formula & space group & theory & result \\
\hline
CrB-type YGe & Cmcm, #63 & GGA-PBEsol & smallest principal value of the phonon-limited resistivity tensor at 300 K 12.46 μΩ cm; resistivity anisotropy ρ_max/ρ_min 6.54; resistivity of a square wire of width 8 nm at 300 K 18.5 μΩ cm \\
RbIrSn2 & Cmcm, #63 & r²SCAN & smallest principal value of the phonon-limited resistivity tensor at 300 K 31.78 μΩ cm; resistivity anisotropy ρ_max/ρ_min 6.96; phonon-limited resistivity at 77 K from the Ziman formula (r2SCAN) 12.05 μΩ cm; r2SCAN relative temperature coefficient of the electron-phonon resistivity, d(ln ρ)/dT, at 300 K 0.342 % per K; Drude relaxation time at 300 K (r2SCAN) 6.9 fs; ħω_p (r²SCAN) 3.58 eV \\
MnAs2 & Pnnm, #58 & GGA-PBEsol & smallest principal value of the phonon-limited resistivity tensor at 300 K 100.35 μΩ cm; mean current spin polarization ⟨P⟩ (e-ph scattering only) -100 %; absolute value of the average spin polarisation of the phonon-limited current 100 %; largest phonon-limited transport spin polarisation along any direction 100 % \\
Y2Zn3Sn & P3m1, #156 & GGA-PBEsol & smallest principal value of the phonon-limited resistivity tensor at 300 K 18.39 μΩ cm; resistivity anisotropy ρ_max/ρ_min 3.54; electron-phonon resistivity at 77 K in the Ziman approximation 4.14 μΩ cm; temperature coefficient of the phonon-limited resistivity at 300 K 0.36 % per K; electron momentum relaxation time at 300 K (Drude model) 32.3 fs; plasma frequency (PBEsol) 2.50 eV \\
BaRh2P2 & I4/mmm, #139 & r²SCAN & smallest principal value of the phonon-limited resistivity tensor at 300 K 32.30 μΩ cm; resistivity anisotropy ρ_max/ρ_min 1.50; phonon-limited resistivity at 77 K from the Ziman formula (r2SCAN) 5.34 μΩ cm; r2SCAN relative temperature coefficient of the electron-phonon resistivity, d(ln ρ)/dT, at 300 K 0.374 % per K; Drude relaxation time at 300 K (r2SCAN) 7.4 fs; ħω_p (r²SCAN) 4.25 eV \\
BaCuP & P6_3/mmc, #194 & GGA-PBEsol & smallest principal value of the phonon-limited resistivity tensor at 300 K 39.04 μΩ cm; resistivity anisotropy ρ_max/ρ_min 2.40; electron-phonon resistivity at 77 K in the Ziman approximation 7.66 μΩ cm; temperature coefficient of the phonon-limited resistivity at 300 K 0.36 % per K; electron momentum relaxation time at 300 K (Drude model) 23.7 fs; plasma frequency (PBEsol) 2.06 eV \\
BaPtZn2 & Cmcm, #63 & r²SCAN & smallest principal value of the phonon-limited resistivity tensor at 300 K 22.92 μΩ cm \\
B2 LuCd & - & GGA-PBEsol & smallest principal value of the phonon-limited resistivity tensor at 300 K 18.84 μΩ cm; resistivity anisotropy ρ_max/ρ_min 1.00; electron-phonon resistivity at 77 K in the Ziman approximation 3.91 μΩ cm; temperature coefficient of the phonon-limited resistivity at 300 K 0.34 % per K; electron momentum relaxation time at 300 K (Drude model) 11.1 fs; plasma frequency (PBEsol) 4.84 eV \\